First-principles data

According to r2SCAN+rVV10, Ruddlesden-Popper Sr3Ti2O7 ((001) film at -0.5% biaxial strain, space group I4/mmm, the ideal Ruddlesden-Popper cell's axes a ≤ b) (remark: this method missed its lab check; r2SCAN+rVV10 missed a lab check of how strain shifts anatase's soft mode) has a relative contribution of the soft mode to the lattice dielectric constant along a of 0.75 and a ratio of the soft-mode dielectric strength to the ionic permittivity along b of 0.75.
At the r2SCAN+rVV10 level, a (111)-stacked superlattice of perovskite-structured SrTiO3 and CaHfO3 (3/1 period, free-standing, rhombohedral R3, apc ≤ bpc ≤ cpc) (remark: this method missed its lab check; the cell is polar, so this may be a frozen ferroelectric's response; omits the quantum motion that keeps real SrTiO3 non-polar) shows a relative contribution of the soft mode to the lattice dielectric constant along a of 0.41 and a ratio of the soft-mode dielectric strength to the ionic permittivity along b of 0.41.